- otherwise H-covered Si(110), band of the Si-H stretch of SiH bonded to Ge and two Si (one mode per cell) at the reacting site after the step SiH4(g) → SiH3* + H* (at two bonded surface atoms (bare Ge and bare Ge)), 1.3 nm² cell: DFT (PBEsol) (remark: the product may have lower forms) harmonic vibrational frequency 2084 cm-1